Simulation summary

[r2SCAN] Ir8La3Sr (R3m, no. 160): heat of formation = -0.67 eV per atom
[r2SCAN] Zr5O2 (C2/c): heat of formation = -1.71 eV per atom
[r2SCAN] Ag2CeSi2 (I4/mmm, no. 139): heat of formation = -0.45 eV per atom
[r2SCAN] Cu2Pt9Ti (P4/mmm, no. 123): heat of formation = -0.41 eV per atom
[r2SCAN] Ga3Zn3Ag (P63/m, no. 176): heat of formation = 0.10 eV per atom
[r2SCAN] ordered Cs0.5Li0.5ReO4 (P-3m1, no. 164): heat of formation = -2.02 eV per atom
[r2SCAN] SnCo6Y12 (Im-3, no. 204): heat of formation = -0.19 eV per atom
[r2SCAN] ScVO2(SeO3)2 (P21/c): heat of formation = -1.95 eV per atom
[r2SCAN] SrCa2Pd2Pt7 (R-3m): heat of formation = -0.83 eV per atom
[r2SCAN+U] BiCrO3 (P21/c): heat of formation = -1.83 eV per atom
[r2SCAN] AlCsP2O7 (P21/c, no. 14): heat of formation = -2.71 eV per atom
[r2SCAN+rVV10] Rb2LiYbCl6 (Fm-3m): heat of formation = -2.38 eV per atom
[r2SCAN+U] NiCdCs2F6 (Fm-3m, no. 225): heat of formation = -2.67 eV per atom
[r2SCAN] IrRhLa2Ge4 (Amm2, no. 38): heat of formation = -0.91 eV per atom
[r2SCAN] MgZn2-type Al2Ca: heat of formation = -0.35 eV per atom; vs experiment: Al2Ca (Fd-3m): formation enthalpy -100 kJ/mol
[r2SCAN] Ag3SF (R3, no. 146): heat of formation = -0.53 eV per atom
[r2SCAN] In3Rh2NiMg3 (P-62m, no. 189): heat of formation = -0.34 eV per atom
[r2SCAN] Zr9TiIn2 (P4/mmm): heat of formation = -0.17 eV per atom
[r2SCAN] Y6Fe2Au (Immm): heat of formation = -0.15 eV per atom
[r2SCAN] MgRh5Ga4 (P4/mmm): heat of formation = -0.74 eV per atom
[r2SCAN] MgSbF5 (P21/c, no. 14): heat of formation = -3.02 eV per atom
[r2SCAN] Al4AgLaGe2 (R-3m, no. 166): heat of formation = -0.36 eV per atom
[r2SCAN] RhY2P (Amm2, no. 38): heat of formation = -1.28 eV per atom
[r2SCAN] Y3CoGa3Sn2 (P-62m): heat of formation = -0.62 eV per atom
[r2SCAN+U+rVV10] MoRbCl6 (C2/c, no. 15): heat of formation = -1.30 eV per atom
[r2SCAN+rVV10] AuYSrTeSe2 (Cmcm, no. 63): heat of formation = -1.57 eV per atom
[r2SCAN] ordered MgRh2Sn0.5Ge0.5 (P4/mmm, no. 123): heat of formation = -0.64 eV per atom
[r2SCAN+U] Ni2HTeO6 (P1): heat of formation = -1.08 eV per atom
[r2SCAN] Rh2Sr5 (C2/c, no. 15): heat of formation = -0.20 eV per atom
[r2SCAN+rVV10] ScLi2CsI6 (R-3, no. 148): heat of formation = -1.46 eV per atom
[r2SCAN] In5ScCa4 (P4/mmm, no. 123): heat of formation = -0.56 eV per atom
[r2SCAN] Pd3CoFe (P21/m, no. 11): heat of formation = -0.07 eV per atom